DFT results

Formula	Symmetry	System	Theory	Remark	Result
Mg2VI6	No. 162	2D sheet, 2 monolayers	r2SCAN+D3(BJ)	-	net magnetic moment μ 0.33 μB/atom
MgMnAu2 (110) surface	No. 123	6.8 Å thick layer	BLYP	doubtful: it includes the strain energy of another functional's geometry	surface energy per unit area 0.76 J/m2
Mg2AlNb6C3	Cm	-	HSE03	-	electronic density of states near the Fermi level (within about 0.4 eV) 0.367 states/eV per atom; enthalpy of mixing ΔH_mix from the R3m end members MgNb2C and AlNb2C 0.568 meV atom⁻¹
BaCaIrZn6	No. 156	-	GGA-PBEsol	-	volume per atom 19.1 Å³ per atom